| Formula | Space group | System | Theory | Remark | Formation energy from the elements [eV/atom] |
|---|---|---|---|---|---|
| Ga1 In4 P1 Sb4 | R3m | - | LDA | doubtful: it includes the strain energy of another functional's geometry | -0.03 |
| Be2Pb3S3Se2 | Imm2 | - | PBEsol | - | -0.35 |
| Hf4MoIr3 | I4/mmm | - | rev-vdW-DF2 | doubtful: it includes the strain energy of another functional's geometry | -0.87 |
| Au-Al compound Au5Al3 | Cmmm | - | PBEsol | - | -0.30 |
| Ga3 In5 S1 Se7 | P3m1 | - | r²SCAN-L | doubtful: it includes the strain energy of another functional's geometry | -0.62 |
| Sc-Ag-Zn compound ScAg2Zn | Fm-3m | - | r²SCAN | - | -0.23 |
| Hf-Ru-Zn compound Hf4Ru3Zn | P4/mmm | - | vdW-DF-cx | - | -0.64 |
| La1 Se1 Te1 Tl1 | R3m | - | PET-OMat-S (machine-learned potential) | - | -1.31 |
| molybdenum tantalum tin sulfide MoTaSnS6 | Cm | - | r²SCAN+rVV10 | - | -0.87 |
| Al1 Ge1 Mn2 Pt2 Ti2 | P-4m2 | - | PET-OMat-S (machine-learned potential) | - | -0.57 |
| Co-Ni-Ga compound CoNi2Ga | P4/mmm | - | RPA@PBEsol | doubtful: it includes the strain energy of another functional's geometry | -0.21 |
| sodium yttrium indium bromide NaYIn2Br6 | R3 | - | PET-OMat-S (machine-learned potential) | - | -1.49 |
| Y-Zn-Al compound Y3Zn4Al2 | C2/m | - | LDA | doubtful: it includes the strain energy of another functional's geometry | -0.45 |
| Ba1 F1 Ga1 O4 Sr2 | I4/mcm | - | r²SCAN | - | -3.08 |
| sodium barium lanthanum bromide NaBaLaBr6 | P3 | - | optB88-vdW | doubtful: it includes the strain energy of another functional's geometry | -2.62 |
| hafnium niobium nitride Hf3NbN | Pm-3m | - | PBEsol | - | -0.79 |
| Al1 N3 P2 | P-3m1 | - | rev-vdW-DF2 | - | -0.01 |
| NbMn2Ga | Fm-3m | - | AM05 | - | -0.22 |
| At1 Br3 Si1 | Pmn2_1 | - | r²SCAN+D3(BJ) | - | -0.95 |
| Nb1 Se3 Sn2 Te3 | P3m1 | - | HSE06 | doubtful: it includes the strain energy of another functional's geometry | -0.34 |
| gallium lutetium oxide GaLuO3 | R3m | - | PBEsol | - | -2.38 |
| S1 Se1 W1 | P3m1 | ordering with P3m1 symmetry, 33% of pairs unlike | PET-MAD-S 1.6+D3(BJ) (machine-learned potential) | - | -0.81 |
| Ni2AgIn2 | P3m1 | - | r²SCAN-L | - | -0.06 |
| silver uranium oxide Ag2UO4 | I4/mmm | - | PBEsol | - | -1.67 |